First-principles data

| Crystal | Symmetry | Method | Theoretical min. direct gap [eV] |
|---|---|---|---|
| Ca2SnTe3 | No. 164 | TPSSh | 1.767 |